With r²SCAN+SOC, we obtain for a Zr_Sc center (next to 6 Ga, 2 Mn and 6 Sc) in Sc6MnGa5 intermetallic (Immm, #71) (1/12 substitution) a DOS near E_F (about ±0.4 eV) of 0.359 states/eV per atom.

With LDA+SOC, we obtain for the (010) surface plane of titanium germanide Ti5Ge (Cmmm, #65) (6.4 Å slab) a DOS near E_F (about ±0.2 eV) of 1.942 states/eV per atom.

With r²SCAN+rVV10, we obtain for Co substituting for Cu in Sc4Rh2AuCu (R-3m) (1 in 4) a DOS near E_F (about ±0.4 eV) of 0.572 states/eV per atom.

Calculations on the (001) surface plane of BaPtGa intermetallic (P213, #198) (13.6 Å slab) with AM05 (remark: doubtful: it includes the strain energy of another functional's geometry) yield an E_surf of 0.88 J/m^2.

Calculations on Ir4Mg2CdSi (Fmm2) with MACE-MPA-0 (machine-learned potential) (remark: doubtful: it relaxed to a cell whose proportions differ from the given one's by over 8%) yield a mean atomic volume of 14.9 Å³ per atom.

Calculations on the (111) surface plane of nickel indium carbide Ni6In2C (Fm-3m, #225) (8.6 Å slab) with LDA (remark: doubtful: it includes the strain energy of another functional's geometry) yield an E_surf of 1.78 J/m^2.

Calculations on a sheet of ScGeBiTe4 (R3m) (1 layer) with rev-vdW-DF2 (remark: doubtful) yield an E_vac − E_VBM of 5.90 eV.

Calculations on the manganese iron silicide MnFe2Si (Fm-3m, #225) with r2SCAN yield a DOS near E_F (about ±0.4 eV) of 0.722 states/eV per atom, a spin polarisation near the Fermi level of 93.95 % and a largest single-site spin moment (m_max) of 2.831 μB.

With r2SCAN, we obtain for the (001) surface plane of Fe2Co3Pt4 intermetallic (C2/m, #12) (15.0 Å slab) a DOS near E_F (about ±0.2 eV) of 0.597 states/eV per atom, a spin polarisation near the Fermi level of -51.45 % and a largest single-site spin moment (m_max) of 3.338 μB.

Calculations on a V_Pt (q = 0) center (next to 10 Mo and 2 W) in WMo8Pt3 intermetallic (P2/m, #10) (supercell size: 24 atoms) with SG4 yield a DOS near E_F (about ±0.4 eV) of 0.918 states/eV per atom.

Calculations on the (11-20) surface plane of Ga4AlAs4Sb (R3m, #160) (6.1 Å slab) with PBEsol yield an electron affinity of 4.88 eV.

With HSE06, we obtain for Pb substituting for Na in NaAg2AlF6 (R-3) (1 in 4) a computed width of the largest electronic gap close to E_F of 4.297 eV and a computed E_gap (HOMO-LUMO) of 0.000 eV.